DFT results

Al4P3As (space group R3m) was studied in MACE-MPA-0 (machine-learned potential) (remark: without LO-TO splitting), where its top optical phonon equals 446 cm⁻¹.
Within PET-MAD-S 1.6 (machine-learned potential), TiRuIrAl (space group P4mm, no. 99) is found to have a shear modulus (Hill average) of 114.8 GPa, a Young's modulus (Hill average) of 289.1 GPa, an elastic constant C11 of 366.9 GPa, an elastic constant C12 of 138.1 GPa, an elastic constant C13 of 97.75 GPa and an elastic constant C33 of 398.1 GPa.
Ge-site In (InGe) in SiGeN2O (space group P2_1, no. 4) (1/6 substitution) was studied in DFT (PBE), where its substitution energy equals 2.8 eV.
Within SevenNet-0 (machine-learned potential), BaSrZr2O6 (space group P4/mmm, no. 123) is found to have a volume of 15 Å³ per atom.
PtNiSi2(1 0 0) surface (space group Pmn2_1, no. 31) (t_film = 5.2 Å) was studied in DFT (PBE), where its density of states within about 0.2 eV of the Fermi level equals 0.447 states/eV per atom.
Within DFT (PBE), SnSiO4(1 1 0) surface (space group I4_1/amd, no. 141) (t_film = 4.6 Å) is found to have a mean distance to the nearest neighbour of 1.750 Å, a distance between the film's outermost nuclei of 4.343 Å and a shortest distance between two atoms of 1.686 Å.
Within PET-OMat-S (machine-learned potential), a neutral P vacancy defect (VP) (site 2 of 3) in Ga2NP (space group P3m1, no. 156) (36-atom supercell, elemental reference states) is found to have a defect formation energy of 1.2 eV.
Within DFT (PBEsol), GaAl4As5(1 0 0) surface (space group Imm2, no. 44) (t_film = 8.0 Å) is found to have an ionization potential of 5.3 eV.
SiTiN2(11-20) surface (space group R-3m, no. 166) (t_film = 4.2 Å) was studied in DFT (PBE), where its surface energy equals 2.4 J/m².
rutile GeO2(0 0 1) surface (t_film = 4.4 Å) was studied in DFT (PBE), where its surface energy equals 2.1 J/m².
YSc5N6 (space group P2/m, no. 10) was studied in DFT (PBE), where its volume equals 12 Å³ per atom.
BiAs7 (space group R3m, no. 160) was studied in r²SCAN+D3(BJ) (remark: doubtful: it relaxed to a cell whose proportions differ from the given one's by over 8%), where its calculated band gap equals 0.0 eV.
The (0001) face of low quartz (SiO2) (t_film = 7.3 Å) was studied in WC, where its calculated band gap equals 3.7 eV. Experimentally, bulk SiO2 (quartz, P3121) has a band gap of 9.0 eV (approximate).
Within HSE06@PBE, a neutral S vacancy defect (VS) (site 4 of 6) in Cd5HgS6 (space group Pm, no. 6) (24-atom simulation cell) is found to have a calculated widest gap near the Fermi level of 2.253 eV and a calculated gap between filled and empty levels of 2.253 eV.
Within DFT (PBEsol), Sc2AsPO8 (space group I-4m2, no. 119) is found to have a hole mass (harmonic mean over directions) of 3.042 m_e, a shear modulus (Hill average) of 75.58 GPa, a Young's modulus (Hill average) of 195.9 GPa, a highest zone-centre vibration of the computed cell of 1029 cm⁻¹, an energy of mixing from ScPO4 and ScAsO4 in the I41/amd structure of 6.302 meV/atom and a Poisson's ratio (Hill average) of 0.296.
The (110) surface of B2 MgAg (space group Pm-3m) (13.9 Å film) was studied in DFT (PBEsol), where its work function equals 4.1 eV.
Within DFT (PBEsol), Ge7Si (space group C2/m, no. 12) is found to have a calculated gap between filled and empty levels of 0.189 eV.
N-site O (ON) (next to 5 Mo and 1 W) in WMo3N4 (space group Fmm2, no. 42) (1/12 substitution) was studied in DFT (PBEsol), where its lattice constant a equals 5.716 Å, its lattice constant b equals 5.693 Å, its lattice constant c equals 9.851 Å, its mean distance from the doped site to its 6 nearest neighbours equals 2.264 Å and its change in volume per atom equals 0.857 %.
WCoCuAl(1 1 0) surface (space group P4mm, no. 99) (t_film = 3.9 Å) was studied in r²SCAN+rVV10 (remark: doubtful: it includes the strain energy of another functional's geometry), where its surface energy equals 2.3 J/m².
Within DFT (r2SCAN), Sn-site Ga (GaSn) in Sn2CSi (space group P-4m2, no. 115) (1/16 substitution) is found to have a lattice constant a of 3.863 Å, a lattice constant c of 5.622 Å, a mean distance from the doped site to its 4 nearest neighbours of 2.272 Å and a change in volume per atom of -1.703 %.
Within DFT (PBEsol), the (001) surface of fcc Fe (space group Fm-3m) (3.5 Å film) (remark: not the ground state) is found to have a net moment of 2.8 μB per atom.
GeBiSbSe4 (space group R3m) was studied in rev-vdW-DF2, where its calculated smallest direct gap equals 0.480 eV.
Within DFT (PBEsol), NbRuCoAl (space group P4mm, no. 99) is found to have a volume of 14 Å³ per atom.
Within DFT (PBEsol), YLuAl2O6 (space group R3, no. 146) is found to have a bulk modulus of 185 GPa.
Hf2ZrS2Se4 (space group Cm, no. 8) was studied in PBE+D3(BJ) (remark: doubtful), where its mean electron mass equals 0.43 electron masses.
InSn(0 1 0) surface (space group C2/m, no. 12) (t_film = 8.5 Å) was studied in DFT (PBE), where its surface energy equals 0.3 J/m².
Within DFT-LDA, rhombohedral Bi(0001) surface (space group R-3m, no. 166) (t_film = 7.7 Å) is found to have a density of states within about 0.2 eV of the Fermi level of 0.134 states/eV per atom.
Within r²SCAN+D3(BJ), N substituting for O in Cu2O (space group Pn-3m) (12.5% N) is found to have a calculated widest gap near the Fermi level of 0.771 eV and a calculated gap between filled and empty levels of 0.000 eV. Experimentally, undoped Cu2O (cuprite, Pn-3m) has a band gap of 2.2 eV.
Within DFT (PBE), the (11-20) surface of In2AlP2As (space group P3m1) (6.2 Å film) is found to have a calculated band gap of 0.7 eV.
Within DFT (PBE), a neutral Li vacancy defect (VLi) (site 1 of 2) in Li2TaNbO6 (space group R3, no. 146) (40-atom simulation cell) is found to have a net spin moment of the cell of 1 μB and a largest spin moment on one atom of 0.102 μB.
Within DFT (PBEsol), the (10-10) surface of delta′-NbN (space group P63/mmc) (5.1 Å film) is found to have a density of states within about 0.2 eV of the Fermi level of 0.766 states/eV per atom.
Within SevenNet-l3i5 (machine-learned potential), the (100) surface of InGaAl2N4 (space group I-4) (9.2 Å film) is found to have a surface energy of 2.4 J/m².